Compound & Method & Remark & Result \\
\hline
Nb$_{4}$N$_{5}$/boron arsenide (001) contact & DFT-r2SCAN & - & interfacial energy σ 1.22 J/m^2 \\
P4/mmm TaRu(110) on R-3 Y6WO12(10-11) & r²SCAN+rVV10 & - & minimum interfacial distance 1.90 Å; interfacial dipole 3.52 eV \\
gadolinium monosilicide/indium arsenide (100) contact & r²SCAN with HSE06 band edges & this method failed a lab check: a barrier's change between two contacts on one III–V crystal; this method failed a lab check: a barrier's change between two nitrides or other such compounds on Si or Ge; 4f levels left out & Schottky barrier height for electrons -0.53 eV; Schottky barrier height for holes 0.78 eV \\
La$_{0.5}$Y$_{0.5}$Ga$_{0.25}$Sc$_{0.75}$O$_{3}$/lanthanum scandate interface (substrate: La$_{0.5}$Y$_{0.5}$Ga$_{0.25}$Sc$_{0.75}$O$_{3}$(001)) & a dielectric-dependent hybrid + spin-orbit coupling & this method failed a lab check: barrier for electrons & E$_{c}$(second layer) - E$_{c}$(first layer) -0.248 eV \\
Pn-3m Cu2O(111) on I41/amd CaCrO4(110) & r²SCAN+rVV10 with HSE06 band edges & - & E$_{v}$(film) - E$_{v}$(substrate) 2.45 eV; E$_{c}$(film) - E$_{c}$(substrate) 0.84 eV \\
Ba$_{2}$ZrO$_{4}$(001) covered by titanium silicon carbide (10$\bar{1}$2) & r²SCAN+rVV10 & - & minimum interfacial distance 1.88 Å; interfacial dipole 2.42 eV \\
Fd-3m Mg2GeO4(111) on P63/mmc InGaO3(0001) & r²SCAN+rVV10 with HSE06 band edges & - & E$_{v}$(film) - E$_{v}$(substrate) 0.51 eV; E$_{c}$(film) - E$_{c}$(substrate) 2.46 eV \\
silver(001) in contact with Zr-terminated calcium zirconate (010) & r²SCAN+rVV10 & this method failed a lab check: a work of adhesion's change between two substrates & ideal work of separation 0.90 J/m^2; work of adhesion W$_{ad}$ (at most 2γ_metal) 0.90 J/m^2; angle of contact 108 ° \\
yttrium fluoride (010) contacted by titanium diantimonide (101) & r²SCAN+rVV10 with HSE06 band edges & this method failed a lab check: a barrier's change between two metals on one substrate & Schottky barrier height for electrons 3.34 eV; Schottky barrier height for holes 6.97 eV \\
a-Y$_{0.5}$Zr$_{0.5}$O$_{1.5}$N$_{0.17}$/gallium nitride interface & DFT-r2SCAN & a learned potential made the glass & density of the dielectric 5.095 g cm⁻³; ion-clamped dielectric constant of the insulator 4.337 \\
palladium sulfide (001) covered by gold(100) & r²SCAN+rVV10 & - & minimum interfacial distance 2.48 Å; interfacial dipole -0.14 eV \\
scandium trialuminide (111) in contact with corundum-type alumina(11$\bar{2}$0) & r²SCAN+rVV10 & this method failed a lab check: a work of adhesion's change between two substrates & ideal work of separation 1.25 J/m^2; work of adhesion W$_{ad}$ (at most 2γ_metal) 1.25 J/m^2; angle of contact 100 ° \\
NbRh$_{3}$/cadmium telluride (001) contact & r²SCAN with HSE06 band edges & this method failed its lab check & Schottky barrier height for electrons 0.45 eV; Schottky barrier height for holes 0.79 eV \\
indium antimonide (100) grown on cadmium telluride (100), coincidence cell 2 & r²SCAN+rVV10 with HSE06 band edges & this method missed its lab check & E$_{c}$(film) - E$_{c}$(substrate) -0.75 eV \\
yttrium oxide (110) contacted by SrMg(110) & r²SCAN+rVV10 with HSE06 band edges & this method failed a lab check: a barrier's change between two metals on one substrate & Schottky barrier height for electrons 0.95 eV; Schottky barrier height for holes 4.73 eV \\
cubic germanium telluride (111) covered by tantalum disilicide (0001) & r²SCAN+rVV10 & - & minimum interfacial distance 2.38 Å; interfacial dipole -0.06 eV \\